DFT (r2SCAN) predicts that Ga1 La1 Mg1 (Imma, #74) (without spin polarization) has a theoretical energy band gap of 0.00 eV.